First-principles data

Within DFT-PBEsol, orthorhombic Fe5Pt4Ni7 [Pmmm] is found to have a density of states within about 0.4 eV of the Fermi level of 0.903 states/eV per atom, a spin polarisation near the Fermi level of -46.11 % and a largest spin moment on one atom of 3.017 μB.